Simulation summary

DFT (r2SCAN) predicts that Cu4 Sc1 Ti1 Zn2 (#123) has an interband ε2 (0.5 eV) of 64, an interband ε2 (0.75 eV) of 44, an interband ε2 (1 eV) of 38, an interband ε2 (1.25 eV) of 24, an interband ε2 (1.5 eV) of 17 and an interband ε2 (2 eV) of 10.